{"formula": "orthorhombic Sc2Zn", "sg": "Pnma, #62", "xc": "DFT (r2SCAN)", "lattice parameter along the a axis [angstrom]": 6.228, "lattice constant b [angstrom]": 4.704, "c [angstrom]": 8.397, "density [g/cm3]": 4.193, "mean nearest-neighbor separation [angstrom]": 2.786, "minimum nearest-neighbour distance [angstrom]": 2.760}
{"formula": "trigonal Ca2Pd", "sg": "P31m, #157", "case": "Ni replacing Pd (Ni_Pd) (site 2 of 2), 1 in every 9 substituted", "xc": "DFT (r2SCAN)", "lattice parameter along the a axis [angstrom]": 7.928, "c [angstrom]": 4.425, "average nearest-neighbor distance at the 9-coordinate dopant site [angstrom]": 3.153, "per-atom volume change ΔV/V_0 [%]": -0.462}
{"formula": "monoclinic Sc9Hf6As2N10", "sg": "Cm, #8", "case": "closely spaced dopants", "xc": "DFT (r2SCAN)", "lattice parameter along the a axis [angstrom]": 10.92, "lattice constant b [angstrom]": 10.04, "c [angstrom]": 8.045, "shortest As–As distance [angstrom]": 3.112}
{"formula": "Sc2Pt4AlGe", "sg": "Amm2", "xc": "DFT (r2SCAN)", "lattice parameter along the a axis [angstrom]": 7.161, "lattice constant b [angstrom]": 3.556, "c [angstrom]": 10.37}
{"formula": "Li2YBiTe4", "sg": "P2/m", "xc": "DFT (r2SCAN)", "lattice parameter along the a axis [angstrom]": 7.539, "lattice constant b [angstrom]": 4.377, "c [angstrom]": 7.610}
{"formula": "monoclinic Ti4CO5", "sg": "C2/m, #12", "xc": "DFT (r2SCAN)", "lattice parameter along the a axis [angstrom]": 12.64, "lattice constant b [angstrom]": 2.986, "c [angstrom]": 5.958, "density [g/cm3]": 4.338, "mean nearest-neighbor separation [angstrom]": 1.976, "∠(a, c) of the conventional cell [deg]": 105.2}
{"formula": "Ti2InN MAX phase", "case": "Nb replacing In (Nb_In), 1 in every 8 substituted", "xc": "DFT (r2SCAN)", "lattice parameter along the a axis [angstrom]": 3.056, "c [angstrom]": 14.05, "average nearest-neighbor distance at the 12-coordinate dopant site [angstrom]": 3.003, "per-atom volume change ΔV/V_0 [%]": -0.682}
{"formula": "tetragonal MgCo2B2", "sg": "I4/mmm, #139", "xc": "DFT (r2SCAN)", "lattice parameter along the a axis [angstrom]": 3.435, "c [angstrom]": 8.145}
{"formula": "tetragonal In2Ga5Sb7", "sg": "I-4m2, #119", "case": "Cd replacing Ga (Cd_Ga) (site 1 of 3), 1 in every 10 substituted", "xc": "DFT (r2SCAN)", "lattice parameter along the a axis [angstrom]": 4.418, "c [angstrom]": 44.35, "average nearest-neighbor distance at the 4-coordinate dopant site [angstrom]": 2.785, "per-atom volume change ΔV/V_0 [%]": 1.064}
{"formula": "rhombohedral Ba4LaRu3O12", "sg": "R-3m, #166", "case": "Mo replacing Ru (Mo_Ru) (site 1 of 2), 1 in every 6 substituted", "xc": "DFT (r2SCAN)", "remark": "not the ground state", "lattice parameter along the a axis [angstrom]": 5.952, "c [angstrom]": 29.87, "average nearest-neighbor distance at the 6-coordinate dopant site [angstrom]": 1.971, "per-atom volume change ΔV/V_0 [%]": 0.534}
{"formula": "LaNiCu2", "sg": "P-1", "xc": "DFT (r2SCAN)", "lattice parameter along the a axis [angstrom]": 4.816, "lattice constant b [angstrom]": 5.233, "c [angstrom]": 6.554, "density [g/cm3]": 7.910, "mean nearest-neighbor separation [angstrom]": 2.572, "minimum nearest-neighbour distance [angstrom]": 2.398}
{"formula": "tetragonal ordered WGe0.8Si1.2", "sg": "I4mm, #107", "case": "Bi replacing Ge (Bi_Ge) (site 3 of 4), dopant: Bi, 12.5%", "xc": "DFT-PBEsol", "lattice parameter along the a axis [angstrom]": 3.262, "c [angstrom]": 40.53, "average nearest-neighbor distance at the 10-coordinate dopant site [angstrom]": 2.818, "per-atom volume change ΔV/V_0 [%]": 2.866}
{"formula": "rhombohedral YPt4Ga2Al", "sg": "R-3m, #166", "case": "Si replacing Al (Si_Al), 1 in every 4 substituted", "xc": "DFT (r2SCAN)", "lattice parameter along the a axis [angstrom]": 4.260, "c [angstrom]": 25.75, "average nearest-neighbor distance at the 8-coordinate dopant site [angstrom]": 2.511, "per-atom volume change ΔV/V_0 [%]": -0.103}
{"formula": "rhombohedral Sb2Te3", "sg": "R-3m, #166", "case": "Be replacing Sb (Be_Sb), 1 in every 14 substituted", "xc": "r²SCAN+D3(BJ)", "lattice parameter along the a axis [angstrom]": 4.243, "c [angstrom]": 31.09, "average nearest-neighbor distance at the 6-coordinate dopant site [angstrom]": 3.170, "per-atom volume change ΔV/V_0 [%]": -1.223}
{"formula": "rhombohedral Sr2IrCo", "sg": "R3m, #160", "xc": "DFT-PBEsol", "lattice parameter along the a axis [angstrom]": 4.097, "c [angstrom]": 24.35, "density [g/cm3]": 6.003, "mean nearest-neighbor separation [angstrom]": 2.748, "avg. distance from Co to its 3 NNs [angstrom]": 2.365}
{"formula": "TiRh5As", "sg": "P4/mmm", "case": "Ru substituting for Rh (11-fold site), 1 in 20", "xc": "DFT (r2SCAN)", "lattice parameter along the a axis [angstrom]": 3.909, "c [angstrom]": 6.703, "average nearest-neighbor distance at the 11-coordinate dopant site [angstrom]": 2.695, "per-atom volume change ΔV/V_0 [%]": 0.019}
{"formula": "Hg8SeTe7", "sg": "P-42m", "xc": "DFT (r2SCAN)", "lattice parameter along the a axis [angstrom]": 6.536, "c [angstrom]": 13.01}
{"formula": "rhombohedral VTe2H", "sg": "R3m, #160", "xc": "r²SCAN+D3(BJ)", "lattice parameter along the a axis [angstrom]": 3.437, "c [angstrom]": 21.74}
{"formula": "hexagonal Zr5Pb3Sb", "sg": "P63/mcm, #193", "case": "Mg replacing Pb (Mg_Pb), 1 in every 12 substituted", "xc": "DFT (r2SCAN)", "lattice parameter along the a axis [angstrom]": 8.902, "c [angstrom]": 6.053, "average nearest-neighbor distance at the 9-coordinate dopant site [angstrom]": 3.133, "per-atom volume change ΔV/V_0 [%]": -0.045}
{"formula": "tetragonal La2Au3ZnGa4", "sg": "P-4m2, #115", "case": "Ge replacing Ga (Ge_Ga) (site 1 of 3), 1 in every 16 substituted", "xc": "DFT (r2SCAN)", "lattice parameter along the a axis [angstrom]": 4.393, "c [angstrom]": 10.66, "average nearest-neighbor distance at the 4-coordinate dopant site [angstrom]": 2.612, "per-atom volume change ΔV/V_0 [%]": 0.087}
{"formula": "orthorhombic TaMo3Se8", "sg": "Pmm2, #25", "case": "P replacing Se (P_Se) (site 3 of 4), 1 in every 16 substituted", "xc": "r²SCAN+D3(BJ)", "lattice parameter along the a axis [angstrom]": 3.346, "lattice constant b [angstrom]": 12.72, "c [angstrom]": 5.797, "average nearest-neighbor distance at the 3-coordinate dopant site [angstrom]": 2.397, "per-atom volume change ΔV/V_0 [%]": -1.168}
{"formula": "monoclinic Na3InP2O8", "sg": "C2/m, #12", "case": "N replacing O (N_O) (site 3 of 3), 1 in every 24 substituted", "xc": "hybrid DFT (HSE06)", "lattice parameter along the a axis [angstrom]": 8.702, "lattice constant b [angstrom]": 5.504, "c [angstrom]": 7.055, "⟨d_NN⟩ at the dopant site [angstrom]": 1.647, "per-atom volume change ΔV/V_0 [%]": 0.802}
{"formula": "VCr2AlB4", "sg": "Pmmm", "case": "W substituting for Cr, 1 in 8", "xc": "DFT (r2SCAN)", "lattice parameter along the a axis [angstrom]": 2.949, "lattice constant b [angstrom]": 2.968, "c [angstrom]": 8.104, "average nearest-neighbor distance at the 6-coordinate dopant site [angstrom]": 2.234, "per-atom volume change ΔV/V_0 [%]": 1.788}
{"formula": "Sb2AsS2", "sg": "C2/m", "case": "Zn substituting for S (3-fold site), 8.33% Zn", "xc": "HSE06+D3", "lattice parameter along the a axis [angstrom]": 10.96, "lattice constant b [angstrom]": 3.903, "c [angstrom]": 12.82, "average nearest-neighbor distance at the 3-coordinate dopant site [angstrom]": 2.744, "per-atom volume change ΔV/V_0 [%]": 2.028}